Computed values

At the HSE06 level, gold interstitial migration in zinc-blende Si₀.₅Ge₀.₅ (an ordered alloy, path: the lowest for long-range travel, charge +1) (remark: a rival form or path lies close; not checked against measurements) shows a migration volume (positive if pressure raises the barrier) of -3.0 Å³, a lowest slope of migration energy vs. tensile biaxial strain in the (001) plane among hop orientations of 21 meV/%, a dE_m/dε for in-plane biaxial strain, (001) plane (ε > 0 in tension, max. over orientations) of 21 meV/%, a smallest signed change in migration barrier per unit tensile strain over all orientations, uniaxial stress along [110] of 0 meV/% and a (∂Em/∂ε)_max over orientations, uniaxial stress along [110], tension positive of 20 meV/%.

According to HSE06, sodium interstitial migration in zinc-blende GaAs [No. 216] (path: the lowest for long-range travel, charge +1) (remark: the same calculation in r2SCAN missed its lab check) has a migration volume (positive if pressure raises the barrier) of 5.5 Å³, a slope of migration energy vs. tensile biaxial strain in the (001) plane of -28 meV/%, a smallest signed change in migration barrier per unit tensile strain over all orientations, uniaxial stress along [110] of -42 meV/% and a (∂Em/∂ε)_max over orientations, uniaxial stress along [110], tension positive of 15 meV/%.